DFT results

Formula & Case & Functional & Remark & Result \\
\hline
polar Pca2₁ orthorhombic Hf0.25Zr0.75O2 & stress-free, one quasi-random Zr24Hf8O64 cell, uniform polarization reversal through the tetragonal structure & r2SCAN meta-GGA & not checked against measurements & polarisation switching barrier 50.5 meV per formula unit; Psp (half the switching charge along c) 51.8 μC cm⁻² \\
w-AlN:Sc with Sc at 41.7% of cation sites & (0001) film at 0% biaxial strain, one quasi-random Al28Sc20N48 cell, uniform polarization reversal through the layered hexagonal structure & DFT-LDA & not checked against measurements & polarisation switching barrier 100.6 meV per formula unit; energy offset of the reversed-polarization state from the starting state, without dopant migration -2.4 meV per formula unit \\
vacancy-compensated Zn-doped wurtzite GaN (Zn on 6.25% of cation sites, vacancies on 2.08% of N sites) & stress-free, one quasi-random Ga45Zn3N47 cell, lowest unconstrained path found for polarization reversal in 48 formula units & DFT-LDA & not checked against measurements & polarisation switching barrier 110.6 meV per formula unit \\
polar orthorhombic (Pca21) ZrO2 with Ce on 3.12% of the cation sites & stress-free, one quasi-random Zr31CeO64 cell, lowest unconstrained path found for polarization reversal in 32 formula units & DFT-LDA & not checked against measurements & polarisation switching barrier 30.2 meV per formula unit \\
Ga- and Nb-codoped o-ZrO2 (Pca2₁), Ga at 6.25% and Nb at 6.25% of the cation sublattice & stress-free, one quasi-random Zr28Ga2Nb2O64 cell, uniform polarization reversal through the tetragonal structure & GGA-PBEsol & not checked against measurements & polarisation switching barrier 21.8 meV per formula unit; energy offset of the reversed-polarization state from the starting state, without dopant migration 3.1 meV per formula unit; Psp (half the switching charge along c) 49.8 μC cm⁻² \\
Pca2_1 Hf0.5Zr0.5O2:(Ga,Sc) with 6.25% Ga and 6.25% Sc on the cation sublattice and 3.12% charge-compensating V_O on the O sublattice & stress-free, one quasi-random Hf14Zr14Ga2Sc2O62 cell, uniform polarization reversal with the polar and spacer layers swapping roles & r2SCAN+rVV10 & not checked against measurements; a more distorted form of the stress-free polar phase is lower & polarisation switching barrier 54.2 meV per formula unit; energy offset of the reversed-polarization state from the starting state, without dopant migration 39.5 meV per formula unit; Psp (half the switching charge along c) 42.7 μC cm⁻² \\
ferroelectric orthorhombic phase of ZrO2 with 12.5% Ge on cation sites, the dopants filling neighbouring cation layers perpendicular to [100] one after another & stress-free, Zr28Ge4O64 cell, uniform polarization reversal with the polar and spacer layers swapping roles & HSE06 on r2SCAN+rVV10 geometries & not checked against measurements & polarisation switching barrier 28.3 meV per formula unit \\
polar Pca2₁ ZrO2 containing Ba on 3.12% of cation sites together with compensating O-site vacancies on 1.56% of O sites & (111) film at +2% biaxial strain, one quasi-random Zr31BaO63 cell, uniform polarization reversal with the polar and spacer layers swapping roles & GGA-PBEsol & not checked against measurements & polarisation switching barrier 37.4 meV per formula unit; energy offset of the reversed-polarization state from the starting state, without dopant migration 16.8 meV per formula unit; Psp (half the switching charge along c) 44.9 μC cm⁻² \\
polar Pca2₁ HfO2 containing Al on 6.25% of cation sites together with compensating O-site vacancies on 1.56% of O sites & (001) film at +1% biaxial strain, one quasi-random Hf30Al2O63 cell, uniform polarization reversal with oxygen crossing the cation planes, through Pbcm & HSE06 on r2SCAN+rVV10 geometries & not checked against measurements & polarisation switching barrier 199.2 meV per formula unit \\
Pca2_1 Hf0.5Zr0.5O2:(Al,Ce) with 12.5% Al and 6.25% Ce on the cation sublattice and 3.12% charge-compensating V_O on the O sublattice & stress-free, one quasi-random Hf13Zr13Al4Ce2O62 cell, uniform polarization reversal with oxygen crossing the cation planes, through Pbcm & GGA-PBEsol & not checked against measurements & polarisation switching barrier 160.4 meV per formula unit; energy offset of the reversed-polarization state from the starting state, without dopant migration -0.2 meV per formula unit; Psp (half the switching charge along c) 83.9 μC cm⁻² \\
polar Pca2₁ Hf0.5Zr0.5O2 containing Al on 6.25% of cation sites together with compensating O-site vacancies on 1.56% of O sites & (111) film at 0% biaxial strain, one quasi-random Hf15Zr15Al2O63 cell, lowest unconstrained path found for polarization reversal in 32 formula units & r2SCAN+rVV10 & not checked against measurements; the saddle is unconfirmed & polarisation switching barrier 23.5 meV per formula unit \\
polar Pca2₁ Hf0.5Zr0.5O2 containing La on 6.25% of cation sites together with compensating O-site vacancies on 1.56% of O sites & (001) film at +2% biaxial strain, one quasi-random Hf15Zr15La2O63 cell, lowest unconstrained path found for polarization reversal in 32 formula units & GGA-PBEsol & not checked against measurements & polarisation switching barrier 29.6 meV per formula unit \\
Pca2₁ Hf0.5Zr0.5O2 with 3.12% Gd on cation sites and 1.56% F on anion sites & stress-free, one quasi-random Zr16Hf15GdO63F cell, uniform polarization reversal with the polar and spacer layers swapping roles & GGA-PBEsol & not checked against measurements; another path to the same state is lower & polarisation switching barrier 97.5 meV per formula unit \\
wurtzite ZnO with Be on 50% of the cation sites & stress-free, one quasi-random Zn24Be24O48 cell, uniform polarization reversal through the layered hexagonal structure & HSE06 on r2SCAN+rVV10 geometries & not checked against measurements & polarisation switching barrier 208.9 meV per formula unit \\
w-Al0.67Sc0.33N:Lu with Lu at 12.5% of cation sites & stress-free, one quasi-random Al26Sc16Lu6N48 cell, uniform polarization reversal through the layered hexagonal structure & r2SCAN meta-GGA & not checked against measurements & polarisation switching barrier 80.3 meV per formula unit; energy offset of the reversed-polarization state from the starting state, without dopant migration 5.0 meV per formula unit; Psp (half the switching charge along c) 96.3 μC cm⁻² \\
polar Pca2₁ orthorhombic HfO2 & (101) film at -2% biaxial strain, lowest unconstrained path found for polarization reversal in 32 formula units & HSE06 on r2SCAN+rVV10 geometries & not checked against measurements; the saddle is unconfirmed; its saddle is one of uniform reversal & polarisation switching barrier 16.2 meV per formula unit \\
wurtzite GaN with La on 8.33% of the cation sites & (0001) film at +2% biaxial strain, one quasi-random Ga44La4N48 cell, uniform polarization reversal through the layered hexagonal structure & GGA-PBEsol & not checked against measurements & polarisation switching barrier 405.9 meV per formula unit; energy offset of the reversed-polarization state from the starting state, without dopant migration 1.2 meV per formula unit; Psp (half the switching charge along c) 118.2 μC cm⁻² \\
wurtzite GaN with Sc on 41.7% of the cation sites & (0001) film at 0% biaxial strain, one quasi-random Ga28Sc20N48 cell, uniform polarization reversal through the layered hexagonal structure & HSE06 on r2SCAN+rVV10 geometries & not checked against measurements & polarisation switching barrier 268.4 meV per formula unit \\
polar orthorhombic (Pca21) Hf0.5Zr0.5O2 with Al on 6.25% of the cation sites and compensating vacancies on 1.56% of the O sites & stress-free, one quasi-random Hf15Zr15Al2O63 cell, lowest unconstrained path found for polarization reversal in 32 formula units & r2SCAN meta-GGA & not checked against measurements & polarisation switching barrier 28.5 meV per formula unit \\
Lu- and Ta-codoped o-HfO2 (Pca2₁), Lu at 6.25% and Ta at 6.25% of the cation sublattice & stress-free, one quasi-random Hf28Lu2Ta2O64 cell, uniform polarization reversal with oxygen crossing the cation planes, through Pbcm & GGA-PBEsol & not checked against measurements & polarisation switching barrier 165.1 meV per formula unit; energy offset of the reversed-polarization state from the starting state, without dopant migration 0.1 meV per formula unit; Psp (half the switching charge along c) 67.7 μC cm⁻² \\
polar Pca2₁ ZrO2 containing Y on 6.25% of cation sites together with compensating O-site vacancies on 1.56% of O sites & (001) film at -1% biaxial strain, one quasi-random Zr30Y2O63 cell, lowest unconstrained path found for polarization reversal in 32 formula units & DFT-LDA & not checked against measurements & polarisation switching barrier 20.2 meV per formula unit \\
Pca2_1 HfO2:(Y,Ce) with 6.25% Y and 3.12% Ce on the cation sublattice and 1.56% charge-compensating V_O on the O sublattice & stress-free, one quasi-random Hf29Y2CeO63 cell, uniform polarization reversal with oxygen crossing the cation planes, through Pbcm & GGA-PBEsol & not checked against measurements & polarisation switching barrier 162.0 meV per formula unit; energy offset of the reversed-polarization state from the starting state, without dopant migration 13.7 meV per formula unit; Psp (half the switching charge along c) 68.6 μC cm⁻² \\
wurtzite Ga0.75Sc0.25N with Al on 50% of the cation sites & stress-free, one quasi-random Al24Sc12Ga12N48 cell, lowest unconstrained path found for polarization reversal in 48 formula units & HSE06 on r2SCAN+rVV10 geometries & not checked against measurements & polarisation switching barrier 76.8 meV per formula unit \\
polar Pca2₁ Hf0.5Zr0.5O2 containing Sc on 6.25% of cation sites together with compensating O-site vacancies on 1.56% of O sites & (001) film at 0% biaxial strain, one quasi-random Hf15Zr15Sc2O63 cell, uniform polarization reversal with oxygen crossing the cation planes, through Pbcm & GGA-PBEsol & not checked against measurements & polarisation switching barrier 152.5 meV per formula unit; energy offset of the reversed-polarization state from the starting state, without dopant migration 2.2 meV per formula unit; Psp (half the switching charge along c) 66.6 μC cm⁻² \\